DFT results

Sc substituting for Pb (site 2 of 2) in Pb3O4 in Pbam (1 in 12) was studied in DFT-HSE06, where its substitutional energy equals -4.6 eV. Arsenic replacing tin (As(Sn)) in Sn4AgAu in C2/m (1 in 16) was studied in DFT (LDA) (remark: doubtful: it includes the strain energy of another functional's geometry), where its substitutional energy equals 0.5 eV. Iodine replacing selenium (I(Se)) (next to 1 Ca and 3 Mo) in Chevrel phase Mo6CaSe8 (1 in 16) was studied in DFT-r2SCAN, where its substitutional energy equals 0.8 eV. Ruthenium replacing cobalt (Ru(Co)) in A15 CoV3 (1 in 8) was studied in PET-OMat-S (machine-learned potential), where its substitutional energy equals -0.2 eV. Within optB88-vdW, tin replacing antimony (Sn(Sb)) in ScSr2SbO6 in C2/m (1 in 4) (remark: doubtful: it includes the strain energy of another functional's geometry) is found to have a substitutional energy of 1.5 eV. Tin replacing indium (Sn(In)) in In2Rh3Y3 in P63/mcm (1 in 8) was studied in DFT-HSE06, where its substitutional energy equals -0.2 eV. P substituting for S (next to 3 Ca and 3 Sb) in Ca3Sb2S4Te2 in R-3m (1 in 16) was studied in r²SCAN+D4, where its substitutional energy equals 2.1 eV. P substituting for Ge (next to 3 Si and 1 Sn) in SnGe2Si5 in Pm (1 in 8) was studied in DFT-HSE06 (remark: doubtful: it includes the strain energy of another functional's geometry), where its substitutional energy equals 0.5 eV. Within DFT (LDA), zinc replacing platinum (Zn(Pt)) in Al2PtIrMg4 in P-6m2 (1 in 4) (remark: doubtful: it includes the strain energy of another functional's geometry) is found to have a substitutional energy of 2.3 eV. Copper replacing cobalt (Cu(Co)) in Co4FeTi in F-43m (1 in 16) was studied in DFT-r2SCAN (remark: doubtful), where its substitutional energy equals 0.6 eV. Within DFT-HSE06, strontium replacing yttrium (Sr(Y)) in AlScY2N4 in C2/m (1 in 8) (remark: doubtful: it includes the strain energy of another functional's geometry) is found to have a substitutional energy of 4.6 eV. Cobalt replacing ruthenium (Co(Ru)) in AuRuNb6 in Pm-3 (1 in 4) was studied in DFT-PBEsol, where its substitutional energy equals 0.8 eV. Tin replacing phosphorus (Sn(P)) in B1 indium(III) phosphide (1 in 27) was studied in optB88-vdW (remark: doubtful: it includes the strain energy of another functional's geometry), where its substitutional energy equals 0.4 eV. Within DFT-HSE06, silver replacing silicon (Ag(Si)) in Nb3Si2 in P4/mbm (1 in 12) is found to have a substitutional energy of 2.4 eV. Within DFT-PBEsol, lithium replacing nickel (Li(Ni)) (next to 4 Cu, 1 Sb and 3 Sn) in Sn2Cu3Ni6Sb in P-3m1 (1 in 24) is found to have a substitutional energy of -0.3 eV. Lead replacing gallium (Pb(Ga)) in ordered Ga0.25Al0.75Sb in Pm (1 in 4) was studied in PET-OMat-S (machine-learned potential), where its substitutional energy equals 0.9 eV. Copper replacing zinc (Cu(Zn)) in SnZn2La5 in I4/mcm (1 in 8) was studied in MACE-MPA-0 (machine-learned potential), where its substitutional energy equals 0.3 eV. Within r²SCAN+rVV10, bismuth replacing selenium (Bi(Se)) (next to 1 Ca, 4 Mg and 1 Mn) in MnMg2CaSe4 in Fmmm (1 in 16) is found to have a substitutional energy of 3.6 eV. Within r²SCAN+D3(BJ)-ATM, aluminum replacing zinc (Al(Zn)) (next to 2 Br and 2 Cl) in ordered ZnCl1.5Br0.5 in Pmm2 (1 in 8) is found to have a substitutional energy of 1.4 eV. Al substituting for As (site 2 of 2) in Sc8As3Se4 in C2/m (1 in 6) was studied in DFT-HSE06 (remark: doubtful: it includes the strain energy of another functional's geometry), where its substitutional energy equals 3.2 eV. Rhenium replacing niobium (Re(Nb)) in WC-type niobium mononitride in P-6m2 (1 in 18) was studied in MACE-MPA-0 (machine-learned potential), where its substitutional energy equals 2.7 eV. Within DFT-PBEsol, cesium replacing barium (Cs(Ba)) (10-fold site) in Ba4OBr6 in P63mc (1 in 16) is found to have a substitutional energy of 4.1 eV. Germanium replacing gold (Ge(Au)) in L12 CuAu3 (1 in 24) was studied in PET-OMat-S (machine-learned potential), where its substitutional energy equals 0.3 eV. Substitutional silicon (Si(As)) in gray arsenic in R-3m (1 in 54) was studied in r²SCAN+rVV10 (remark: doubtful: it includes the strain energy of another functional's geometry), where its substitutional energy equals 0.1 eV. Lead replacing barium (Pb(Ba)) in rhombohedral barium cyanamide (1 in 12) was studied in DFT-r2SCAN, where its substitutional energy equals 4.1 eV. Within BEEF-vdW, vanadium replacing titanium in TiZr2GeO8 in C222 (1 in 4) (remark: doubtful: it includes the strain energy of another functional's geometry) is found to have a substitutional energy of 2.4 eV. Tungsten replacing tantalum (W(Ta)) in ZnNi6Ta in P4/mmm (1 in 4) was studied in DFT-PBEsol, where its substitutional energy equals 0.9 eV. Within DFT-HSE06, manganese replacing cobalt (Mn(Co)) in Co3Ir3MoW in P-6m2 (1 in 9) (remark: doubtful: it includes the strain energy of another functional's geometry) is found to have a substitutional energy of 0.2 eV. Titanium replacing niobium (Ti(Nb)) (14-fold site) in Nb6CP2 in C2/m (1 in 18) was studied in DFT-r2SCAN, where its substitutional energy equals -0.5 eV. Tantalum replacing niobium (Ta(Nb)) (site 1 of 2) in niobium(IV) carbide in P63/mmc (1 in 24) was studied in DFT-PBEsol, where its substitutional energy equals 0.0 eV. Magnesium replacing aluminum (Mg(Al)) (site 2 of 2) in Al2SrTe4 in P4/nbm (1 in 8) was studied in MS-B86bl, where its substitutional energy equals 0.4 eV. Germanium replacing selenium (Ge(Se)) (6-fold site) in Sb2Se2Te in R3m (1 in 14) was studied in PET-OMat-S (machine-learned potential) (remark: doubtful: it includes the strain energy of another functional's geometry), where its substitutional energy equals 1.7 eV.